r²SCAN run on CaSc2In2 (P4/mbm) finished: formation energy from the elements = -0.42 eV atom⁻¹
r²SCAN run on C14 FeBe2 finished: site-resolved magnetic moment (Fe) = 2.39 μB
HSE run on TlFe2S3 (P21/m, No. 11) finished: calculated direct band gap = 2.29 eV, calculated fundamental gap including spin–orbit effects = 2.26 eV
r²SCAN run on Pd12Al3Sb (P4/mmm, No. 123) finished: Fermi-level DOS including spin-orbit effects = 0.64 per eV per atom
r²SCAN+U+rVV10 run on CsFe2Br8 (C2/m, No. 12) finished: shortest Fe–Br distance = 2.32 Å, shortest Cs–Br distance = 3.63 Å
r²SCAN run on Ta4CoAs (I422) finished: shear modulus = 128 GPa, modulus of elasticity = 324 GPa, Poisson ratio (ν) = 0.26, calculated density = 14.9 g/cc, bulk modulus = 226 GPa, universal anisotropy = 0.02
r²SCAN run on Zr4NiCu (I422, No. 97) finished: average Bader volume of Zr = 18.8 Å3, average Bader volume of Ni = 18.6 Å3, average Bader volume of Cu = 18.1 Å3
r²SCAN run on CoAl5 (Pmma) finished: calculated band-gap energy = 0.00 eV